First-principles data

Task: estimate the r2SCAN result for Nb2Co3Ni3 in Pmmm.
Answer: average Bader charge of Nb 1.23 e, average Bader charge of Co -0.38 e and average Bader charge of Ni -0.44 e

Task: estimate the r2SCAN result for HfZr2Se4 in C2/m.
Answer: ε′(633 nm) 2.4 and imaginary dielectric function ε_2(633 nm) 5.5

Q: What does r2SCAN give for La2Pt4P3 in I-4m2?
A: The cell volume per atom is 18.9 A^3/atom.

Q: What does r²SCAN+rVV10 give for K2NaRhCl6 in P-3m1?
A: The cell volume per atom is 26.3 A^3/atom.

Q: What does r²SCAN+rVV10 shifted to the HSE06 gap give for SrCaMnTe3 in Cmcm?
A: The calculated absorption threshold measured from the band-gap energy is 0.46 eV, the absorption threshold for vertical transitions at α = 10 μm⁻¹ is 2.83 eV, the coefficient of direct absorption for 589 nm light is 0.00 per μm and the ideal solar cell efficiency for a 0.5 μm thick absorber with direct absorption only is 10.4 %.

Q: What does r2SCAN give for Ca6PtZn5 in Cmmm?
A: The average Bader charge of Ca is 1.30 e, the average Bader charge of Pt is -2.03 e and the average Bader charge of Zn is -1.16 e.

Task: estimate the r2SCAN result for La2NiIr4As3 in P-4m2.
Answer: La 5d partial density of states at the Fermi level per eV per La atom 0.30, La 4f partial density of states at the Fermi level per eV per La atom 0.060, Ni 3d partial density of states at the Fermi level per eV per Ni atom 0.95, Ir 5d partial density of states at the Fermi level per eV per Ir atom 0.31, As 4s partial density of states at the Fermi level per eV per As atom 0.013 and As 4p partial density of states at the Fermi level per eV per As atom 0.14

Q: What does r2SCAN give for MnAgAuGa in P-4m2?
A: The total magnetic moment per atom is 0.00 μB per atom.

Q: What does r2SCAN give for Sr2Pd3Sb in R-3m?
A: The absorptive part of the interband relative permittivity at 3 eV is 6.4 and the absorptive part of the interband relative permittivity at 5 eV is 5.5.

Task: estimate the r²SCAN+U result for NaFe(PO4)F in Pbcn.
Answer: mean Bader atomic volume of sodium 9.1 Å³, mean Bader atomic volume of iron 7.7 Å³, mean Bader atomic volume of phosphorus 2.8 Å³, mean Bader atomic volume of oxygen 16.8 Å³ and mean Bader atomic volume of fluorine 13.6 Å³

Q: What does r2SCAN give for Er3CrS6 in Pnnm (remark: 4f levels left out)?
A: The ΔE_hull is 8 meV atom⁻¹, the density ρ is 6.36 g/cc and the net magnetisation without the 4f contribution is 3 μB per formula unit.

Q: What does r2SCAN give for Zr6RhGa2 in P-62m?
A: The absorptive part ε_2 of the interband dielectric function averaged from 800 to 2500 nm is 32.

Q: What does r2SCAN give for VSb in Pnma?
A: The average Bader charge of V is 0.93 e and the average Bader charge of Sb is -0.93 e.

Task: estimate the r²SCAN + SOC result for C12H12N6O2 in P2_1/c.
Answer: VB spin splitting 0.00 meV, valence-band spin-splitting strength α_v 0.00 eV Å, CB spin splitting 0.00 meV and conduction-band spin-splitting coefficient α 0.00 eV Å

Task: estimate the r2SCAN result for Sc8Ga2Sn in C2/m.
Answer: D(E_F) with spin-orbit interaction 0.86 per eV per atom

Task: estimate the r2SCAN result for MnAu3Zn2 in P4/mmm.
Answer: cell volume per atom 15.9 A^3/atom